At the DFT (LDA) level, a nanosheet of PbSnSSe shows a mean electron mass of 0.16 electron masses.
According to DFT-PBEsol, MgCdZnO3 (P3m1) (remark: doubtful) has a hole mass (harmonic mean over directions) of 1.070 m_e.
At the AM05 level, hexagonal Pt2Ge (No. 194) (remark: doubtful: the k-mesh, or the interpolation on it, may be too coarse) shows a density of states within about 0.2 eV of the Fermi level of 0.573 states/eV per atom.
At the DFT-PBE level, hexagonal Ga2Al2Cu7 (No. 187) ([1-100] axis strained uniaxially by +3%) shows a density of states within about 0.4 eV of the Fermi level of 0.229 states/eV per atom, an energy relative to the unstrained cell of 5.329 meV/atom and a uniaxial stress, positive in tension of 3.833 GPa.